{"compound": "ordered Cd0.5Hg0.5S0.25Se0.75", "space_group": "No. 160", "system": "neutral Se on the S site (Se_S), 32-atom supercell", "method": "DFT-HSE06", "calculated widest gap near the Fermi level [eV]": 0.502, "calculated gap between filled and empty levels [eV]": 0.502}
{"compound": "CoLiCs2C6N6", "space_group": "No. 225", "method": "DFT-HSE06", "calculated widest gap near the Fermi level [eV]": 6.770, "calculated gap between filled and empty levels [eV]": 6.770}
{"compound": "Cu2K2GeS4", "space_group": "No. 13", "system": "Cs incorporated on the K sublattice (Cs_K) (site 2 of 2), on 1 of 8 sublattice sites", "experimental value": "undoped Cu2K2GeS4 (monoclinic): band gap = 2.3 eV (single crystal)", "method": "r²SCANh", "calculated widest gap near the Fermi level [eV]": 2.459, "calculated gap between filled and empty levels [eV]": 2.459}
{"compound": "BiLa3O3", "space_group": "No. 12", "system": "Y incorporated on the La sublattice (Y_La) (site 1 of 3), on 1 of 18 sublattice sites", "method": "DFT-PBEsol", "calculated widest gap near the Fermi level [eV]": 0.493, "calculated gap between filled and empty levels [eV]": 0.493}
{"compound": "AuSiAs", "space_group": "No. 1", "system": "Bi incorporated on the Si sublattice (Bi_Si) (site 2 of 2), on 1 of 12 sublattice sites", "method": "mBEEF", "calculated widest gap near the Fermi level [eV]": 0.420, "calculated gap between filled and empty levels [eV]": 0.000}
{"compound": "ordered InP0.5As0.5", "space_group": "No. 8", "system": "C incorporated on the P sublattice (C_P) (site 1 of 4), on 1 of 8 sublattice sites", "method": "DFT-HSE06", "calculated widest gap near the Fermi level [eV]": 0.687, "calculated gap between filled and empty levels [eV]": 0.000}
{"compound": "LiCl", "space_group": "P63/mmc", "system": "neutral Cl vacancy, 48-atom cell", "experimental value": "undoped LiCl (phase not stated): band gap = 9.4 eV (minimum gap)", "method": "DFT-HSE06", "calculated widest gap near the Fermi level [eV]": 4.645, "calculated gap between filled and empty levels [eV]": 1.506, "net spin moment of the cell [μB]": 1, "largest spin moment on one atom [μB]": 0.022}
{"compound": "Ga6P3As2Sb", "space_group": "No. 25", "system": "neutral Sb on the P site (Sb_P) (site 2 of 3), 24-atom supercell", "method": "DD-PBE0", "calculated widest gap near the Fermi level [eV]": 1.023, "calculated gap between filled and empty levels [eV]": 1.023}